Formula  Space group  System  Functional  Remark  Result
F⁻-assisted hydrolysis of the Si–N bond in the silicon nitride cluster model Si(OH)₃-N(SiH₃)₂ in aqueous solution  -  adduct-free direct pathway, 1 M etchant, 3 added explicit waters  LC-ωPBE-D3(BJ)/SMD//B3LYP-D4  this method missed its lab check; ωB97M-V's Si-N barriers are far below those from measured etch rates  activation free energy at 25 °C (largest rise from the reactants or any earlier minimum) 98.2 kJ mol⁻¹; decadic logarithm of the Eyring–Polanyi rate per bond in s⁻¹ at 25 °C with etchant at 1 mol dm⁻³ -4.4
neutral S atom interacting with a neutral Cu atom in vacuum  -  for the lowest state found, signed by the polarity of the copper end  scalar-relativistic r²SCAN  -  dipole moment μ at an interatomic distance of 1.8 Å 3.49 D
gas-phase dissociative ionization e⁻ + ZnMe(NEtMe) → Zn(NEtMe) + CH3⁺ + 2 e⁻  -  -  ωB97M-V//ωB97X-D3(BJ)  not checked against measurements  thermochemical onset at 0 K 13.03 eV
electron-induced dipolar dissociation of gaseous InCl₂(OSiH₃) into Cl⁻ and InCl(OSiH₃)⁺  -  -  r²SCAN-D4//ωB97X-D3(BJ)  not checked against measurements  thermochemical onset at 0 K 8.06 eV
lithium- and aluminum-codoped wurtzite ZnO, with 4.17% and 4.17% of cation sites occupied, respectively  -  zero pressure, one Zn₄₄Li₂Al₂O₄₈ SQS  r2SCAN meta-GGA  not checked against measurements  ε⊥^S (static, E ⊥ c) 8.62; static k value along c at fixed strain 9.49
pristine W(110)  -  O atom (bonded to H and C, and to W of the surface) of intact adsorbed acetic acid, θ = 0.88 nm⁻²  r²SCAN+rVV10  at best metastable, as a reacted form is lower  internuclear distance of the oxygen-hydrogen bond 0.97 Å; internuclear distance of the oxygen-carbon bond 1.47 Å; adsorbate–surface O–W bond length 2.21 Å; perpendicular height above the outermost heavy atom of the adsorbate-free substrate 2.2 Å
InGaZnO₄ in the amorphous phase  -  In atom (neighbours O at 2.04, 2.11 and 2.12 Å; H at 1.71 Å; nearest metal In at 3.23 Å; 1.71 Å from the defect) at an O vacancy holding one H (charge -1; as H on metal; the missing O was bonded to 3 In and 1 Zn; nearest metals Zn at 1.6 Å, In at 1.9 Å, In at 2.4 Å, In at 2.4 Å and Ga at 3.5 Å)  r²SCAN ΔSCF  not checked against measurements; a learned potential made the glass; metals trap two of the electrons, and in HSE06 such forms are almost never as stable as charge +1; without the cell's charged background, about 0.2 eV higher per unit of positive charge  ΔBE(In 3d) relative to the In mean in the defect-free film 0.11 eV
H at the CSL interface of Rh(111) with two graphene layers  -  most stable site, one solute atom per 0.81 nm², matched at 13:16 surface cells, rotated by 13.9°, graphene strained by -1.6% and -1.6%  r²SCAN+rVV10  an idealized interface, with no sites tried inside the graphene  smallest H-Rh spacing around the H solute 1.82 Å; Q_Bader(H solute) -0.19 e; atomic volume of the H solute (Voronoi) 11.5 Å³
free-standing (010) slab of monoclinic (P21/c) Hf₀.₅Zr₀.₅O₂ with 6 cation layers  -  hafnium planes alternating with zirconium planes, each surface carrying 1 NH in place of 1 O per 27 Å² cell  r²SCAN on r²SCAN+rVV10 geometries  not checked against measurements; sensitive to the arrangement of H  abs(E_vac(top face) − E_vac(bottom face)) 0.01 eV
dissociative ionization of gaseous ReO₂Br into ReOBr + O⁺ + 2 e⁻ by electron impact  -  -  CCSD(T)//ωB97X-D3(BJ)  not checked against measurements; a large triples correction  thermochemical onset at 0 K 20.37 eV
hydrogenated amorphous silicon nitride (SiN:H) with 20% H (modelled as Si44N62H26)  -  reaction Si-N + HF → Si-F + H-N of one molecule with one Si-N bond, at one 1.78 Å bond picked for a low transition state, with the attacked Si bonded to 4 N, and the leaving N to 1 H and 2 Si at angles of 112° and 133° to the bond  rev-vdW-DF2 on r²SCAN+rVV10 geometries  barely checked against measurements; the glass is a bond-switching model; probably about 0.2 eV too low, to judge by coupled cluster on molecules; the highest of 2 saddles; the attacked bond doesn't fully break; a higher saddle may lie on the way  energy of the activated complex relative to the free gas and the bare glass -0.25 eV; transition-state energy above the molecule's lowest state beside the bond 0.27 eV
2H-MoS2  P63/mmc  N on S's site next to N on S's site, 2H polytype, at the measured lattice, charge 0, atom: Mo with 2 N at 2.03 Å and 4 S at 2.38 Å, 2.0 Å from the defect  PBEsol ΔSCF on r²SCAN geometries  such values missed their lab check, which had only other elements  Mo 3d core-electron binding energy shift (ΔCEBE) relative to the pristine lattice 0.13 eV
polar orthorhombic Hf₀.₅Zr₀.₅O₂ (space group 29) with cation-site La at 6.25% and compensating O vacancies on 1.56% of the O sublattice  -  (111)-oriented film at -3% biaxial strain, single Hf₁₅Zr₁₅La₂O₆₃ special quasirandom structure  r²SCAN+rVV10  -  mean Bader net atomic charge on lanthanum 2.14 e; mean Bader net atomic charge on hafnium 2.72 e; mean Bader net atomic charge on zirconium 2.67 e; mean Bader net atomic charge on oxygen -1.35 e
amorphous WO3 with 4.1 OH per nm² (a model of tungsten's native oxide)  -  bis(acetylacetonato)dicarbonylruthenium adsorbed, 1.46 nm² cell  transition-state theory on rev-vdW-DF2//r²SCAN+rVV10  not checked against measurements; one patch of a glass that a learned potential made  Arrhenius activation energy for molecular desorption (250 °C) 0.96 eV; log10 of the first-order rate constant for molecular desorption in s⁻¹ at 150 °C 8.9; log10 of the first-order rate constant for molecular desorption in s⁻¹ at 250 °C 11.1; log10 of the first-order rate constant for molecular desorption in s⁻¹ at 350 °C 12.6
wurtzite Al₀.₈₃Sc₀.₁₇N doped with 4.17% Lu on the cation sites  -  zero pressure, one Al₃₈Sc₈Lu₂N₄₈ SQS  DFT-LDA  the same calculation in r2SCAN+rVV10 missed its lab check  basal-plane high-frequency permittivity ε∞,11, 3 ∥ c 5.06; ε∞ (E ∥ c) 5.28
gas-phase reaction AlHF2 → AlF + HF  -  -  r²SCAN+rVV10//PBE0-D3(BJ)  the same calculation in ωB97M-V missed its lab check  reaction enthalpy at 298 K 257.0 kJ mol⁻¹
rutile TiO2  -  (111) film at +3% biaxial strain, space group Cc, the ideal rutile cell's axes a ≤ b  DFT-LDA  not checked against measurements; functionals disagree on how polar it is; undoped rutile TiO2 comes out much too soft  mean Ti polar displacement along the a axis 0.016 Å; mean Ti polar displacement along the b axis 0.016 Å; c component of the average Ti polar displacement 0.021 Å
substitutional As at the Mo site 2.3 Å below the Mo/Si-terminated (110) surface of tetragonal MoSi₂  -  off-site relaxation of As  BEEF-vdW on rescaled rev-vdW-DF2 geometries  the same calculation in rev-vdW-DF2 missed its lab check on pure metals; metastable, as a structure with a displaced host atom lies lower  E_subst for As replacing Mo, with μ(As) = E(AsH₃, gas) − (3/2)E(H₂, gas) and μ(Mo) = E(solid Mo) per atom 3.55 eV; impurity segregation energy, E(this site) − E(same site type 4.6 Å deep) -0.99 eV
homogeneous gas-phase silylation step RhCl(CO)₂ + SiH₂Cl₂ → Rh(SiHCl₂)(CO)₂ + HCl  -  -  CCSD(T)//ωB97X-D3(BJ)  not checked against measurements; a lower saddle may exist; its basis overbinds saddles with such heavy atoms, so the barrier is probably too low  TS enthalpy at 298 K relative to separated reactants (singlet pathway, step 2 of 2) -3.0 kJ mol⁻¹
a bilayer of MoSSe (Se-Mo-S from the bottom) on MoSSe (S-Mo-Se from the bottom) sliding from AbA BcB to AbA CaC stacking  -  sites lettered from the bottom, anions in capitals  optB86b-vdW  not checked against measurements; sensitive to the choice of valence shells  interlayer cohesive energy 24.63 meV Å⁻²; potential energy barrier for sliding one layer over the other 14.64 meV per unit cell; interlayer sliding barrier per unit area 1.626 meV Å⁻²; τ_max for interlayer sliding 442 MPa
aqueous-phase complexation reaction Ti(OH)₄(H₂O)₂ + C₆H₈O₇ ⇌ Ti(C₆H₅O₇)(OH)(H₂O)₂ + 3 H₂O  -  ligand, in any protonation state: citrate  ωB97M-V/SMD//B3LYP-D4 with no outer waters  not checked against measurements, and ωB97M-V/SMD's mean absolute error on binding constants is 8.1 log units  log K value for the reaction at 25 °C 13.1; standard free energy of reaction (ΔG°_r, 25 °C) -74.6 kJ mol⁻¹
gas-phase reaction V(OEt)4 + H2O → V(OH)(OEt)3 + EtOH  -  -  ωB97M-V//PBE0-D3(BJ)  not checked against measurements; the barrier from the reactants' complex may be much higher  single-step enthalpy barrier at 298 K from separated reactants 15.8 kJ mol⁻¹; GTS − ΣG(separated reactants) at 298 K and 1 bar, one step 68 kJ mol⁻¹; GTS − ΣG(separated reactants) at 500 K and 1 bar, one step 103 kJ mol⁻¹; GTS − ΣG(separated reactants) at 700 K and 1 bar, one step 137 kJ mol⁻¹
Sc-doped layered hexagonal AlN (20.8% of cation sites, layers held flat)  -  zero pressure, one Al₃₈Sc₁₀N₄₈ SQS  r²SCAN+rVV10  -  mean Bader net atomic charge on aluminum 2.52 e; mean Bader net atomic charge on scandium 1.88 e; mean Bader net atomic charge on nitrogen -2.38 e
wurtzite AlN doped with 16.7% Sc on the cation sites  -  (0001)-oriented film at 0% epitaxial strain, biaxial, one Al₄₀Sc₈N₄₈ special quasirandom structure, uniform switching through the hexagonal layered (h-BN-type) phase  DFT (PBEsol)  not checked against measurements  polarization switching barrier 288.5 meV per formula unit; ΔE between final and initial polarization states, E_final − E_initial, with dopants kept on their original sites 0.9 meV per formula unit